Simulation summary

When a 2D sheet of In2SeS is calculated with HSEsol (remark: doubtful), the valence band maximum below the vacuum level is 6.7 eV. We ran DFT (PBEsol) on InGaAs2 [P3m1] and found that its cell parameter a is 4.140 Å, its unit-cell edge length c is 6.845 Å, its density ρ is 5.465 g cm⁻³, its mean nearest-neighbour (NN) spacing is 2.502 Å and its minimum distance between any two atoms is 2.455 Å. We ran SevenNet-0+D3(BJ) (machine-learned potential) on Bi substituting for Sn in TiSnSe4 [P3m1] (1 in 4) and found that its substitution energy E_sub is 0.9 eV. When a (10-10)-oriented HfNb2CN2 surface [P-3m1, trigonal] (5.5 Å slab) is calculated with vdW-DF-C09, the average DOS within approximately ±0.2 eV of the Fermi level is 0.481 states/eV per atom.